| compound | system | theory | remark | result |
|---|---|---|---|---|
| FeB-type TiB | r2SCAN structure, axes b < c < a | LAK | - | product of bulk resistivity and electron mean free path for current along a, with constant mean free path 18.3 ×10⁻¹⁶ Ω m²; ρ₀λ product along b (constant mean free path approximation) 6.04 ×10⁻¹⁶ Ω m²; resistivity–mean free path product for transport along c, constant-λ approximation 15.6 ×10⁻¹⁶ Ω m²; ρ·λ (constant-MFP model, with ρ taken as 3/Tr σ) 10.5 ×10⁻¹⁶ Ω m² |
| theta-Al<sub>2</sub>O<sub>3</sub> | V<sub>Al</sub> defect, charge 0, spin 3/2, on the Al site with 4 O at a mean 1.77 Å, about C2 symmetry, nucleus: Al with 4 O at 1.75 to 1.79 Å, 3.4 Å from the atom with the most spin, mean of 2 alike | DD-PBE0 on HSE06 geometries | the ground state is unsure; the isotropic part lacks core polarization | a<sub>iso</sub>(²⁷Al) -5.50 MHz; b(²⁷Al) = (A<sub>∥</sub> − A<sub>iso</sub>)/2 -0.23 MHz |
| amorphous InGaZnO4 of low density (4.75 g/cm³) | O atom (bonded to 1 In and 3 Zn; 3.03 Å from the defect) at an O vacancy holding one H (charge -1; as H on metal; the missing O was bonded to 3 In; nearest metals In at 1.6 Å, In at 1.9 Å, In at 2.1 Å, Zn at 3.0 Å and Zn at 3.3 Å) | r²SCAN | such values missed their lab check; a learned potential made the glass; it may ionize in a larger cell; metals trap two of the electrons, and in HSE06 such forms are almost never as stable as charge +1; the sign means little, as η is near 1 | C_Q(¹⁷O) 1.17 MHz; EFG asymmetry parameter η 0.99 |
| a-In<sub>2</sub>O<sub>3</sub> | O atom (bonded to 4 In; 3.01 Å from the defect) at an O vacancy holding one H (charge -1; as H on metal; the missing O was bonded to 3 In; nearest metals In at 1.4 Å, In at 1.9 Å, In at 2.3 Å, In at 3.1 Å and In at 3.8 Å) | r²SCAN | such values missed their lab check; a learned potential made the glass; metals trap two of the electrons, and in HSE06 such forms are almost never as stable as charge +1 | C_Q(¹⁷O) -1.05 MHz; EFG asymmetry parameter η 0.50 |
| gaseous Al(CF3)Cl | name: chloro(trifluoromethyl)aluminium | CCSD(T)//ωB97X-D3(BJ) | not checked against measurements | vertical ionization energy 8.90 eV; AIE (cation rearranges) 6.33 eV; EA (vertical) 2.00 eV; electron affinity E(optimized neutral) − E(optimized anion) 2.49 eV; vertical photodetachment energy of the anion 2.94 eV |
| AlMe2Cl adsorbed on bare amorphous HfO2 | coverage 0.84 per nm², intact | r²SCAN+rVV10 | one small patch, and a learned potential made the glass | closest bonding distance of adsorbate Cl to surface Hf 2.52 Å; closest bonding distance of adsorbate Al to surface O 1.79 Å; largest-magnitude change in Al-Cl bond length on adsorption (signed) 0.310 Å; largest-magnitude change in Al-C bond length on adsorption (signed) 0.019 Å |
| H interstitial in amorphous In-Ga-Zn-O (In:Ga:Zn = 1:1:4) | - | HSE06 (relaxed in HSE06) | a learned potential made the glass; not checked against measurements; the RPA puts such levels lower in energy | standard deviation σ of the site-resolved (+1/-1) charge-state transition levels (hydride centers only at charge -1) 0.16 eV |
| free pair of neutral carbon and silicon atoms | lowest electronic state found, head-on collision, by centre-of-mass energy | scalar-relativistic MP2 | not checked against measurements | apsis of the collision at 30 eV 0.930 Å; apsis of the collision at 100 eV 0.667 Å; apsis of the collision at 300 eV 0.4644 Å; apsis of the collision at 1000 eV 0.2886 Å; apsis of the collision at 3000 eV 0.1603 Å |